With LDA, we obtain for ordered Ba$_{0.25}$Sr$_{0.75}$S (Pm$\bar{3}$m) (remark: doubtful: it includes the strain energy of another functional's geometry) a ΔE$_{mix}$ vs. Fm$\bar{3}$m BaS and Fm$\bar{3}$m SrS of 29.39 meV per atom.

With HSE06, we obtain for ordered Ba$_{0.75}$Sr$_{0.25}$S (Pm$\bar{3}$m) (remark: doubtful: it includes the strain energy of another functional's geometry) a ΔE$_{mix}$ vs. Fm$\bar{3}$m BaS and Fm$\bar{3}$m SrS of 21.05 meV per atom.